Computed values

## bare cubic TaN(100), distorted versus amorphous SiO2 with 4.1 OH per nm², initial uptake of tetrakis(ethylmethylamido)hafnium with no inhibitor, precursor at 10 Pa
transition-state theory on r2SCAN+rVV10 (no better than guessing on published processes) results
remark: this method missed its lab check on sticking probabilities; first steps on ideal surfaces, not a film's selectivity; one patch of a glass that a learned potential made; the slab has a lower form; this approach missed its lab check on selectivity; uptake on SiO2 may be too high; uptake on TaN(100) may be too high
log10 of the uptake rate ratio, TaN(100) versus SiO₂, 150 °C: 0.0
log10 of the uptake rate ratio, TaN(100) versus SiO₂, 250 °C: 0.0
log10 of the uptake rate ratio, TaN(100) versus SiO₂, 350 °C: 0.0